| Formula | Symmetry | Functional | ΔH<sub>f</sub> [eV/atom] | experiment |
|---|---|---|---|---|
| cesium copper hafnium sulfide (CsCuHfS<sub>3</sub>) | Cmcm | r2SCAN meta-GGA | -1.50 | - |
| rubidium nickel oxide (Rb<sub>3</sub>NiO<sub>2</sub>) | P4<sub>2</sub>/mnm | r2SCAN+rVV10 | -1.15 | - |
| lithium manganese chloride (Li<sub>2</sub>MnCl<sub>4</sub>) | Cmmm | r2SCAN+U+rVV10 | -1.88 | - |
| Be<sub>18</sub>Al<sub>2</sub>SiC<sub>11</sub> | P-3m1 | r2SCAN meta-GGA | -0.26 | - |
| Ti<sub>4</sub>Ta<sub>7</sub>C<sub>7</sub>F<sub>2</sub> | P3m1 | r2SCAN+rVV10 | -1.22 | - |
| calcium cobalt oxide (CaCoO<sub>2</sub>) | Fd-3m | r2SCAN meta-GGA | -2.08 | - |
| MnGeN2 | I-42d | r2SCAN meta-GGA | -0.41 | - |
| KH2PO4 | Fdd2 | HSE06 hybrid DFT | -1.91 | KH2PO4 (I-42d): formation enthalpy = -1568.3 kJ/mol, or -2.0318 eV/atom (298 K) |
| magnesium nickel iron oxide (Mg<sub>3</sub>NiFe<sub>2</sub>O<sub>8</sub>) | R-3m | r2SCAN+U | -2.06 | - |
| Si<sub>9</sub>P<sub>4</sub>H<sub>18</sub> | R3 | r2SCAN meta-GGA | -0.03 | - |
| Na4B2O5 | Cmcm | r2SCAN meta-GGA | -2.22 | - |
| Na<sub>2</sub>MnGe<sub>2</sub>Se<sub>6</sub> | I4/mcm | r2SCAN+rVV10 | -0.74 | - |